DFT results

crystal & symmetry & system & method & remark & result & experimental value \\
\hline
AuIn & P4/mmm & (110) surface, 10.7 Å film & r2SCAN meta-GGA & doubtful: it includes the strain energy of another functional's geometry & γ$_{surf}$ 0.44 J/m² & - \\
SnHfO3 & R-3 & sheet, 2 layers & DFT-LDA & - & CBM depth below vacuum 2.67 eV & - \\
Fe2Co2PtNi & P4/mmm & - & DFT (PBE) & - & bulk modulus B 197 GPa & - \\
MgPbSSe(11-20) surface & R3m & 8.0 Å film & rSCAN & - & CBM depth below vacuum 3.18 eV & - \\
LaSb$_2$(110) surface & Cmce & 9.0 Å film & PET-OMAD-S (machine-learned potential) & - & γ$_{surf}$ 0.70 J/m² & - \\
Sn$_3$CdO$_4$ & - & Al replacing Sn ($\mathrm{Al_{Sn}}$) (site 1 of 2) in a sheet, 16.7% Al & DFT (PBEsol) & doubtful: the average over energy may be far from the value at the Fermi level itself, and can even change the other way & electronic DOS in a window of about ±0.4 eV centered on the Fermi energy 0.175 states/eV per atom & - \\
MoPt2-type Pt$_2$V(001) surface & Immm & 8.4 Å film & r2SCAN meta-GGA & - & electronic DOS in a window of about ±0.2 eV centered on the Fermi energy 1.248 states/eV per atom & - \\
GaAl3P2Sb2 & R3m & - & DFT (PBE) & - & lattice parameter a 4.151 Å; c-axis lattice parameter 40.80 Å & - \\
rhombohedral Bi & R-3m & (11-20) surface, 13.7 Å film & DFT (PBE) & - & vacuum work function 4.03 eV & Bi (α-As type, R-3m): work function = 4.3 eV \\
layered LiCoO2 & R-3m & Ca substituting for Li, 1 in 7 & WC & doubtful: the moment doesn't fit the electron count, so bands are partly filled on this k-mesh & net magnetic moment of the simulation cell (spin only) 0.871 μ_B; largest on-site spin moment 0.129 μ_B & - \\
SrTe$_2$O$_6$ & Cmcm & - & DFT (PBEsol) & - & m$_e$* 1.13 m₀ & - \\
Ta$_2$CoO$_6$(001) surface & P4$_2$/mnm & 4.5 Å film & DFT (PBEsol) & - & IP 8.09 eV & - \\